Calculated properties

At the PBEsol level, a neutral Zr vacancy in Zr2SnSiTe2 (P-4m2) (24-atom cell, from the pure elements) shows a formation energy E_f of 2.96 eV. At the r2SCAN level, substitutional Zr on the Ti site in orthorhombic Ti2Co3Al intermetallic (Cmmm) (sublattice concentration 1/8) shows a lattice parameter a of 4.176 Å, a b of 12.52 Å, a c-axis length of 2.978 Å, an average of the 8 shortest interatomic distances from the doping site of 2.614 Å and a change in average atomic volume of 2.248 %. At the vdW-DF level, a neutral missing S atom in orthorhombic Sn2SSe3 (Pmn2_1) (24-atom supercell, elemental reference states) (remark: doubtful: it includes the strain energy of another functional's geometry) shows a formation energy E_f of 1.14 eV. At the sX-LDA level, the (11-20) surface of Cs3RbK2Sb2 (P3m1) (15.4 Å film) shows an ionization energy of 2.47 eV.